{"compound": "nitrogen in-diffusion at Ru(10-11)", "system": "nitrogen coverage 1.5 nm⁻², from the most favorable site on the surface to the most favorable one at most 2.15 Å beneath it", "method": "r2SCAN+rVV10 + harmonic transition-state theory on rescaled rev-vdW-DF2 geometries and vibrations", "remark": "the same calculation in rev-vdW-DF2 missed its lab check", "log₁₀(k/s⁻¹) at 200 °C": -12.6, "log₁₀(k/s⁻¹) at 300 °C": -8.2, "log₁₀(k/s⁻¹) at 400 °C": -5.1}
{"compound": "amorphous In-Zn mixed oxide with a molar In-to-Zn ratio of 1:3", "system": "O atom (bonded to 3 In and 1 Zn at 2.05 to 2.23 Å), pristine, quenched model 6", "method": "r2SCAN with semicore states", "remark": "such values missed their lab check; a learned potential made the glass", "¹⁷O quadrupole coupling C_Q (eQV_zz/h) [MHz]": 3.62}
{"compound": "AlN, layered hexagonal, buckling suppressed by constraint, cation-site dopants Ca (8.33%) and Ti (8.33%)", "system": "+3% biaxial strain relative to the wurtzite phase's (0001) plane, one Al40Ca4Ti4N48 SQS cell", "method": "HSE06 on r2SCAN+rVV10 geometries", "remark": "this method missed its lab check", "calculated band gap Eg (counting any defect levels) [eV]": 2.19}
{"compound": "HfC", "space_group": "Fm-3m", "system": "W migration by the vacancy mechanism, on Hf's site, paired with a vacancy of Hf", "method": "HSE06 on r2SCAN geometries", "remark": "not checked against measurements; a lower path may be missing; a hybrid on so coarse a k-mesh is unreliable in a metal; activation energies built on it missed their lab check", "Em (3D) [eV]": 6.54, "highest saddle-point energy for solute jumps, relative to the most stable solute–vacancy pair [eV]": 6.54}
{"compound": "monoclinic ZrO2", "space_group": "P21/c", "system": "Nb on Zr's site next to interstitial O, charge -2, spin 1/2, about C1 symmetry, nucleus: O with 1 Nb at 2.09 Å, 2 Zr at 2.09 to 2.17 Å and 2 O at 2.32 to 2.37 Å, part of the defect, 2.09 Å from the atom with the most spin", "method": "PBEsol on HSE06 geometries", "¹⁷O Fermi contact term [MHz]": -0.91, "¹⁷O dipolar hyperfine coupling T (A∥ = a_iso + 2T) [MHz]": -4.61, "¹⁷O quadrupole coupling constant [MHz]": 1.79, "Voronoi atomic spin population ρ [electrons]": 0.032}
{"compound": "aqueous conversion of [Cd(C4H4O6)(H2O)5] (capped trigonal prismatic, singlet, ligand bound by 1 alcohol OH and 1 carboxyl O, protonated at alcohol O and coordinated alcohol O) to [Cd(C4H4O6)(H2O)4] (octahedral, singlet, ligand bound by 2 carboxyl O, protonated at alcohol O ×2)", "system": "balanced by liquid water; ligand, in any protonation state: L-tartrate", "method": "ωB97M-V/SMD//B3LYP-D4 with 12 explicit outer waters and a learned potential's vibrations", "remark": "not checked against measurements; unsure by about 10 kJ/mol", "ΔG°(25 °C) [kJ/mol]": 17.0}
{"compound": "monoclinic HfO2", "space_group": "P21/c", "system": "Mg on Hf's site next to Zr on Hf's site, charge -2, atom: O with 1 Zr at 1.99 Å, 1 Hf at 2.07 Å and 1 Mg at 2.07 Å, 2.0 Å from the defect", "method": "PBEsol ΔSCF on r2SCAN geometries", "remark": "such values missed their lab check", "ΔEB(O 1s) relative to the same site in the perfect lattice [eV]": -0.91, "O 1s core-level binding energy shift relative to the average over O sites in the perfect crystal [eV]": -1.14}
{"compound": "Al(CH3CH(CH2)CH3)3 adsorbed on Al-terminated RuAl(100) precovered with 1.9 acac per nm²", "system": "1.61 nm² cell, acac: acetylacetonate", "method": "optB88-vdW//rev-vdW-DF2", "remark": "the same calculation in rev-vdW-DF2 missed its lab check on clean surfaces; it binds differently on the clean surface", "ΔΔE_ads vs. clean surface (positive = weaker binding) [eV]": -0.45}